{"compound": "additional Al atom in F-doped silica glass (SiOF) with 7% F", "system": "charge state q = 0, arithmetic mean over cells", "method": "HSE06 on r²SCAN geometries", "remark": "not checked against measurements; the glass is a bond-switching model; charge or spin leaves the guest in some cells", "energy barrier to migrate 10 Å from the most stable site [eV]": 2.63}